Simulation summary

Formula, Symmetry, Functional, Density of states within about 0.2 eV of the Fermi level [states/eV per atom], Mean Fermi velocity [10⁵ m/s], Shear modulus (Hill average) [GPa], Young's modulus (Hill average) [GPa], Elastic constant C11 [GPa], Elastic constant C12 [GPa]
W2GaC, R3m, DFT-PBEsol, 0.625, 4.459, 92.18, 242.2, 300.7, 110.3